{"formula": "anatase TiO2", "sg": "I4_1/amd", "case": "F in an interstitial position", "xc": "r²SCAN", "closest fluorine–titanium distance, charge state -1 [Å]": 2.05}
{"formula": "rhombohedral BaTiO3", "case": "F in an interstitial position", "xc": "DD-RSH-CAM", "remark": "the guest may have taken a host atom's site; this charge state isn't settled", "closest fluorine–titanium distance, charge state +3 [Å]": 2.01}